Calculated properties

Compound & Symmetry & Theory & Remark & Formation energy per atom [eV per atom] \\
\hline
HfTaNb2C4 & R3m & DFT-r2SCAN & - & -0.84 \\
MnPtF6 & R-3 & r²SCAN+rVV10 & not the ground state; doubtful: it includes the strain energy of another functional's geometry & -2.13 \\
Hf3ZrO2 & C2/m & MACE-MPA-0 (machine-learned potential) & - & -1.85 \\
Ga4N3P & R3m & BEEF-vdW & doubtful: it includes the strain energy of another functional's geometry & -0.23 \\